Calculated properties

Compound	System	Method	Remark	Result
aqueous cleavage of the Sn-O bond of Sn(CH3)(OH)2-OSn(OH)2CH3 (a cluster model of a tin-oxo resist) by HF2⁻	microsolvated by 3 extra waters, 1 mol/L etchant, metal binds the entering ligand first	ωB97M-V/C-PCM//B3LYP-D4	this method missed its lab check; in ωB97M-V/SMD it lies below a neighboring minimum, so is no barrier from that side; includes the metal's uptake of water; the metal may hold too few waters; forms with a further bridge, which can be much lower, were left out	Gibbs free energy of the first transition state (Sn-F bond formation and H transfer) relative to the separated reactants at 25 °C 5.2 kJ/mol
aqueous-phase Ge–O bond cleavage by H2O in the GeF3-OSiH3 model cluster for the oxide of SiGe	pure water, 3 explicit water molecules added, via the associative pathway	r2SCAN-D4/SMD//B3LYP-D4	this method missed its lab check; no saddle was found, so a constrained structure stands in for it	ΔG_TS1 relative to the sum of the isolated reactants (Ge–O bond making, T = 25 °C) 22.7 kJ/mol
the aqueous oxidation of the Si-Ge bond of SiH-Ge at a corner of a ten-atom cage cut from silicon and capped with H, as on a (111) face, with Si elsewhere (a cluster model of SiGe) by H2O2	3 further explicit waters, etchant at 1 mol/L, multistep oxidation	ωB97M-V/SMD//B3LYP-D4	this method missed its lab check; in ωB97M-V/SMD it lies below a neighboring minimum, so is no barrier from that side	ΔG_TS1 vs. isolated reactants (Si–O bond making plus 2 H transfers, T = 25 °C) 97.4 kJ/mol
the aqueous cleavage of the Si-O bond of Si(OSi(OH)3)2(OH)-OSi(OH)3 (a cluster model of SiO2) by water	3 further explicit waters, in pure water, associative path	PBE0-D3(BJ)/SMD//B3LYP-D4	this method missed its lab check; in ωB97M-V/SMD it lies below a neighboring minimum, so is no barrier from that side	Gibbs free energy of the first transition state (Si-O bond formation and H transfer) relative to the separated reactants at 25 °C 67.2 kJ/mol
aqueous-phase reaction GeH(GeH3)(SiH3)-GeH3 + F⁻ (Ge–Ge cleavage, SiGe cluster model)	3 additional explicit water molecules, 1 M etchant, direct pathway without adduct formation	PBE0-D3(BJ)/SMD//B3LYP-D4	this method missed its lab check; no saddle was found, so a constrained structure stands in for it	ΔG‡ of the first step (concerted Ge–F formation and Ge–Ge cleavage) measured from the separated reactants at 25 °C 156.3 kJ/mol
aqueous reaction SiF3-N(SiH3)2 + OH⁻ (Si–N scission, SiN_x cluster model)	with 3 extra explicit water molecules and 1 M etchant, via an associative route	ωB97M-V/SMD//B3LYP-D4	this method missed its lab check; no saddle was found, so a constrained structure stands in for it; in ωB97M-V/SMD it lies below a neighboring minimum, so is no barrier from that side	Gibbs free energy of the first transition state (Si-O bond formation and H transfer) relative to the separated reactants at 25 °C 32.3 kJ/mol
OH⁻-mediated Si–Sn bond scission in the SiGeSn model cluster SiF3-SnH3 in water	with 3 extra explicit water molecules and 1 M etchant, via an associative route	LC-ωPBE-D3(BJ)/SMD//B3LYP-D4	this method missed its lab check; no saddle was found, so a constrained structure stands in for it; in ωB97M-V/SMD it lies below a neighboring minimum, so is no barrier from that side	Gibbs free energy of the first transition state (Si-O bond formation and H transfer) relative to the separated reactants at 25 °C 35.4 kJ/mol
the aqueous oxidation of the Si-Si bond of Si(SiH3)F2-SiH3 (a cluster model of silicon) by HOCl	3 further explicit waters, etchant at 1 mol/L, multistep oxidation	LC-ωPBE-D3(BJ)/SMD//B3LYP-D4	this method missed its lab check; in ωB97M-V/SMD it lies below a neighboring minimum, so is no barrier from that side	Gibbs free energy of the first transition state (Si-O bond formation and H transfer) relative to the separated reactants at 25 °C 27.5 kJ/mol
aqueous H2O2 oxidation of the Ge-Si bond in a Ge(OSiH3)(SiH3)2-SiH3 cluster representing SiGe with a native oxide layer	3 more waters included explicitly, 1 mol dm⁻³ etchant, oxidation proceeds stepwise	ωB97M-V/C-PCM//B3LYP-D4	this method missed its lab check; in ωB97M-V/SMD it lies below a neighboring minimum, so is no barrier from that side	Gibbs free energy of the first transition state (Si-O bond formation and H transfer) relative to the separated reactants at 25 °C 67.9 kJ/mol
oxidation of the In–As bond in the InAs cluster model In(OH)2(H2O)-AsH2 by Br2 in aqueous solution	3 more waters included explicitly, 1 mol dm⁻³ etchant, oxidation proceeds stepwise	PBE0-D3(BJ)/SMD//B3LYP-D4	this method missed its lab check; no saddle was found, so a constrained structure stands in for it; in ωB97M-V/SMD it lies below a neighboring minimum, so is no barrier from that side; includes the metal's uptake of water; the metal may hold too few waters	Gibbs energy of the first transition state relative to the separated reactants (As-Br forms and Br-Br breaks, 25 °C) 6.4 kJ/mol; Gibbs energy of the second transition state relative to the separated reactants (As-Br forms and In-As breaks, 25 °C) -163.7 kJ/mol
aqueous cleavage of the Si-H bond of SiH(SiH3)2-H (a cluster model of silicon) by HF with acetic acid	3 additional explicit water molecules, 1 M preassociated etchant, associative pathway	PBE0-D3(BJ)/SMD//B3LYP-D4	this method missed its lab check; in ωB97M-V/SMD it lies below a neighboring minimum, so is no barrier from that side	ΔG_TS1 vs. isolated reactants (Si–F bond making plus 3 H transfers, T = 25 °C) 81.4 kJ/mol; relative Gibbs free energy of transition state 2 at 25 °C (Si–H bond cleavage plus 2 H transfers, separated reactants = 0) 76.5 kJ/mol
Si–Si bond scission by HF2⁻ in water for the silicon model cluster SiF3–SiH3	with 3 extra explicit water molecules and 1 M etchant, via an associative route	DLPNO-CCSD(T)/CBS//B3LYP-D4 plus ωB97M-V/SMD solvation	this method missed its lab check; in ωB97M-V/SMD it lies below a neighboring minimum, so is no barrier from that side	ΔG_TS1 relative to the sum of the isolated reactants (Si–F bond making, T = 25 °C) 19.6 kJ/mol
aqueous oxidation of the Si-Si bond of SiHF-Si on an edge of a ten-atom cage cut from silicon and capped with H, as on a (100) face (a cluster model of silicon) by peracetic acid	3 more waters included explicitly, 1 mol dm⁻³ etchant, oxidation proceeds stepwise	PBE0-D3(BJ)/SMD//B3LYP-D4	this method missed its lab check; in ωB97M-V/SMD it lies below a neighboring minimum, so is no barrier from that side	Gibbs free energy of the first transition state (Si-O bond formation and H transfer) relative to the separated reactants at 25 °C 35.7 kJ/mol
cleavage of the Ge–O bond by HF in water for the Ge(OH)F2-OGe(OH)3 cluster model of GeO2	with 3 extra explicit water molecules and 1 M etchant, via an associative route	r2SCAN-D4/SMD//B3LYP-D4	this method missed its lab check; in ωB97M-V/SMD it lies below a neighboring minimum, so is no barrier from that side	Gibbs free energy of the first transition state (Ge-F bond formation and H transfer) relative to the separated reactants at 25 °C 8.0 kJ/mol; ΔG(TS3, H transfer) vs. separated reactants at 25 °C -27.5 kJ/mol; free energy of the H-transfer transition state TS4 relative to the isolated reactants at 25 °C -20.0 kJ/mol
aqueous oxidation of the Si-H bond of Si(SiH3)(CH3)(OH)-H (a cluster model of silicon with carbon) by HO2⁻	3 more waters included explicitly, 1 mol dm⁻³ etchant, oxidation proceeds stepwise	ωB97M-V/C-PCM//B3LYP-D4	this method missed its lab check; no saddle was found, so a constrained structure stands in for it	ΔG_TS1 relative to the sum of the isolated reactants (Si–O bond making, T = 25 °C) 28.1 kJ/mol
cleavage of the Ge–H bond in the GeH2(SiH3)–H cluster model of SiGe by OH⁻ in aqueous solution	3 additional explicit water molecules, 1 M etchant, direct pathway without adduct formation	LC-ωPBE-D3(BJ)/SMD//B3LYP-D4	this method missed its lab check; no saddle was found, so a constrained structure stands in for it	G_rel of the first TS (Ge-O forming, Ge-H breaking) at 25 °C, referenced to the free reactants 127.3 kJ/mol
the aqueous cleavage of the In-N bond of In(OH)2(H2O)-NHIn(OH)2(H2O) (a cluster model of InN) by HCl	3 further explicit waters, etchant at 1 mol/L, its parts already together, a path on which the metal first binds the new group	r2SCAN-D4/SMD//B3LYP-D4	this method missed its lab check; no saddle was found, so a constrained structure stands in for it; includes the metal's uptake of water; the metal may hold too few waters; forms with a further bridge, which can be much lower, were left out	ΔG_TS1 relative to the sum of the isolated reactants (In–Cl bond making, T = 25 °C) -58.9 kJ/mol
the aqueous cleavage of the Si-Si bond of SiH(OSiH3)2-SiH3 (a cluster model of silicon's native oxide) by OH⁻	3 further explicit waters, etchant at 1 mol/L, associative path	ωB97M-V/C-PCM//B3LYP-D4	this method missed its lab check; in ωB97M-V/SMD it lies below a neighboring minimum, so is no barrier from that side	Gibbs free energy of the first transition state (Si-O bond formation and H transfer) relative to the separated reactants at 25 °C 34.1 kJ/mol; ΔG(TS3, H transfer) vs. separated reactants at 25 °C -25.9 kJ/mol
aqueous cleavage of the Si-O bond of SiF3-OSO2OH (a cluster model of SiO2 in sulfuric acid) by OH⁻	with 3 extra explicit water molecules and 1 M etchant, via an associative route	PBE0-D3(BJ)/SMD//B3LYP-D4	this method missed its lab check; no saddle was found, so a constrained structure stands in for it; in ωB97M-V/SMD it lies below a neighboring minimum, so is no barrier from that side	ΔG_TS1 relative to the sum of the isolated reactants (Si–O bond making, T = 25 °C) -135.2 kJ/mol
the aqueous cleavage of the Si-O bond of Si(CH3)2F-OSiH3 (a cluster model of a low-k organosilicate) by H3PO4	3 further explicit waters, etchant at 1 mol/L, associative path	ωB97M-V/SMD//B3LYP-D4	this method missed its lab check; in ωB97M-V/SMD it lies below a neighboring minimum, so is no barrier from that side	ΔG_TS1 relative to the sum of the isolated reactants (Si–O bond making, T = 25 °C) 75.4 kJ/mol
aqueous-phase Si–Br bond cleavage by H2O in a Si(SiH3)3–Br cluster representing silicon after halogen etching	pure water, 3 explicit water molecules added, via the associative pathway	DLPNO-CCSD(T)/CBS//B3LYP-D4 plus ωB97M-V/SMD solvation	this method missed its lab check; no saddle was found, so a constrained structure stands in for it	ΔG_TS1 relative to the sum of the isolated reactants (Si–O bond making, T = 25 °C) 25.7 kJ/mol
F⁻-mediated hydrolysis of the Si–O linkage in the SiO2 model compound SiF3-OSiH3 under aqueous conditions	with 3 extra explicit water molecules and 1 M etchant, via an associative route	PBE0-D3(BJ)/SMD//B3LYP-D4	this method missed its lab check; no saddle was found, so a constrained structure stands in for it; in ωB97M-V/SMD it lies below a neighboring minimum, so is no barrier from that side	ΔG_TS1 relative to the sum of the isolated reactants (Si–F bond making, T = 25 °C) 22.4 kJ/mol
Si–F bond scission by OH⁻(aq) in the Si(SiH3)3–F cluster representing a halogen-etched Si surface	1 further explicit water, etchant at 1 mol/L, associative path	r2SCAN-D4/SMD//B3LYP-D4	this method missed its lab check; no saddle was found, so a constrained structure stands in for it; with so few waters the separated reactants lie too high, so the etchant seems too reactive	Gibbs free energy of the first transition state (Si-O bond formation and H transfer) relative to the separated reactants at 25 °C 28.0 kJ/mol
OH⁻-mediated Ge–Si bond scission in the SiGe model cluster GeH2(SiH3)-SiH3 in water	3 additional explicit water molecules, 1 M etchant, direct pathway without adduct formation	DLPNO-CCSD(T)/CBS//B3LYP-D4 plus ωB97M-V/SMD solvation	this method missed its lab check; no saddle was found, so a constrained structure stands in for it	ΔG‡(TS1) from separated reactants for Ge–O formation, Ge–Si cleavage and H transfer at 25 °C 127.1 kJ/mol
Si(SiH3)3-Cl + H2O (aqueous Si-Cl cleavage assisted by HF, cluster model of halogen-etched Si)	with 3 extra explicit water molecules and 1 M etchant, via an associative route	LC-ωPBE-D3(BJ)/SMD//B3LYP-D4	this method missed its lab check; the vibrations don't confirm a saddle	ΔG_TS1 relative to the sum of the isolated reactants (Si–O bond making, T = 25 °C) 38.1 kJ/mol
attack of the F⁻ ion on Si(SiH3)3–Cl (a cluster mimicking halogen-etched silicon) with Si–Cl bond cleavage under aqueous conditions	with 6 extra explicit water molecules and 1 M etchant, via an associative route	ωB97M-V/SMD//B3LYP-D4	this method missed its lab check; no saddle was found, so a constrained structure stands in for it	ΔG_TS1 relative to the sum of the isolated reactants (Si–F bond making, T = 25 °C) 22.5 kJ/mol; G_rel(TS2) at 25 °C (Si–Cl bond rupture, isolated reactants = 0) 24.4 kJ/mol
aqueous cleavage of the Si-O bond of Si(OH)3-OB(OH)3⁻ (a cluster model of borosilicate glass) by water	pure water, 3 explicit water molecules added, via the associative pathway	r2SCAN-D4/SMD//B3LYP-D4	this method missed its lab check; in ωB97M-V/SMD it lies below a neighboring minimum, so is no barrier from that side	Gibbs free energy of the first transition state (Si-O bond formation and H transfer) relative to the separated reactants at 25 °C 53.8 kJ/mol
Ge–O bond cleavage in Ge(OH)3-OGe(OH)3 (a cluster model of GeO2) by H2O2 in aqueous solution with the reagent's O–O bond left intact	with 3 extra explicit water molecules and 1 M etchant, via an associative route	ωB97M-V/SMD//B3LYP-D4	this method missed its lab check; in ωB97M-V/SMD it lies below a neighboring minimum, so is no barrier from that side	Gibbs free energy of the first transition state (Ge-O bond formation and H transfer) relative to the separated reactants at 25 °C 41.7 kJ/mol; G_rel of the 2nd TS (H transfer, 25 °C, reference: reactants at infinite separation) 45.7 kJ/mol
the aqueous cleavage of the Si-C bond of SiF3-CH3 (a cluster model of a low-k organosilicate) by F⁻	1 further explicit water, etchant at 1 mol/L, associative path	r2SCAN-D4/SMD//B3LYP-D4	this method missed its lab check; no saddle was found, so a constrained structure stands in for it; in ωB97M-V/SMD it lies below a neighboring minimum, so is no barrier from that side; with so few waters the separated reactants lie too high, so the etchant seems too reactive	ΔG_TS1 relative to the sum of the isolated reactants (Si–F bond making, T = 25 °C) 24.0 kJ/mol
cleavage of the Si–Ge bond by HF in water for the SiH2(OH)-GeH3 cluster model of SiGe	with 3 extra explicit water molecules and 1 M etchant, via an associative route	r2SCAN-D4/SMD//B3LYP-D4	this method missed its lab check; in ωB97M-V/SMD it lies below a neighboring minimum, so is no barrier from that side	ΔG_TS1 vs. isolated reactants (Si–F bond making plus 2 H transfers, T = 25 °C) 46.9 kJ/mol; relative free energy of TS3 (2 H transfers, 25 °C, isolated reactants = 0) 34.2 kJ/mol
aqueous reaction SiF3-NH2 + HF2⁻ (Si–N scission, SiN_x cluster model)	with 3 extra explicit water molecules and 1 M etchant, via an associative route	ωB97M-V/SMD//B3LYP-D4	this method missed its lab check; no saddle was found, so a constrained structure stands in for it	ΔG_TS1 relative to the sum of the isolated reactants (Si–F bond making, T = 25 °C) 30.6 kJ/mol
aqueous cleavage of the Ge-Ge bond of GeH3-GeH3 (a cluster model of germanium) by water	in neat water with 3 additional explicit waters, direct route without adduct formation	PBE0-D3(BJ)/SMD//B3LYP-D4	this method missed its lab check; no saddle was found, so a constrained structure stands in for it	ΔG‡ of the first step (concerted Ge–O formation and Ge–Ge cleavage) measured from the separated reactants at 25 °C 169.1 kJ/mol